Simulation summary

an orthorhombic Al5Ti(100) slab (space group Cmmm) (d_slab = 7.9 Å) was studied in r2SCAN meta-GGA, where its average nearest-neighbor distance equals 2.764 Å, its film thickness measured between the outermost atomic centers equals 6.186 Å and its smallest interatomic separation equals 2.678 Å.

Within DFT (PBEsol), a rhombohedral GeSeSnTe(010) slab (space group R3m) (d_slab = 10.4 Å) is found to have an average nearest-neighbor distance of 2.675 Å, a film thickness measured between the outermost atomic centers of 8.384 Å and a smallest interatomic separation of 2.624 Å.

Within r2SCAN meta-GGA, the (100) surface of orthorhombic potassium monophosphide (KP) (space group P212121) (d_slab = 9.0 Å) is found to have an average nearest-neighbor distance of 2.696 Å, a film thickness measured between the outermost atomic centers of 8.164 Å and a smallest interatomic separation of 2.116 Å.

The (110) surface of Hf4MnRh3 (space group P4/mmm) (4.5 Å film) was studied in DFT (PBEsol), where its average nearest-neighbor distance equals 2.585 Å, its film thickness measured between the outermost atomic centers equals 2.361 Å and its smallest interatomic separation equals 2.505 Å.

The (100) surface of W8Ru (space group I4/mmm) (9.4 Å film) was studied in r2SCAN meta-GGA, where its average nearest-neighbor distance equals 2.619 Å, its film thickness measured between the outermost atomic centers equals 7.581 Å and its smallest interatomic separation equals 2.578 Å.

The (101) surface of MgZr2As2 (space group P4/mbm) (12.8 Å film) was studied in r2SCAN meta-GGA, where its average nearest-neighbor distance equals 2.717 Å, its film thickness measured between the outermost atomic centers equals 12.47 Å and its smallest interatomic separation equals 2.600 Å.

The (010) surface of PbSnSSe (space group Cm) (18.8 Å film) was studied in HSE06 hybrid DFT, where its average nearest-neighbor distance equals 2.707 Å, its film thickness measured between the outermost atomic centers equals 17.00 Å and its smallest interatomic separation equals 2.540 Å.

a tetragonal Pd3Pt(100) slab (space group I4/mmm) (d_slab = 7.8 Å) was studied in r2SCAN meta-GGA, where its average nearest-neighbor distance equals 2.698 Å, its film thickness measured between the outermost atomic centers equals 5.898 Å and its smallest interatomic separation equals 2.672 Å.

Within HSE06 hybrid DFT, a monoclinic Ag2GaInSe2Te2(100) slab (space group C2) (d_slab = 15.6 Å) is found to have an average nearest-neighbor distance of 2.551 Å, a film thickness measured between the outermost atomic centers of 16.66 Å and a smallest interatomic separation of 2.416 Å.

a monoclinic AsGaNa(001) slab (space group C2/m) (d_slab = 14.2 Å) was studied in HSE06 hybrid DFT, where its average nearest-neighbor distance equals 2.662 Å, its film thickness measured between the outermost atomic centers equals 11.82 Å and its smallest interatomic separation equals 2.526 Å.

a tetragonal GdRu4Sn6(100) slab (space group I-42m) (d_slab = 10.2 Å) was studied in DFT (PBEsol), where its average nearest-neighbor distance equals 2.641 Å, its film thickness measured between the outermost atomic centers equals 9.134 Å and its smallest interatomic separation equals 2.420 Å.

Within r2SCAN+D3(BJ), a sheet of hexagonal FGT (Fe3GeTe2) (space group P63/mmc) (2-layer slab) is found to have an average nearest-neighbor distance of 2.455 Å, a z_max − z_min of the atomic positions of 13.47 Å and an average layer spacing d_avg of 8.250 Å.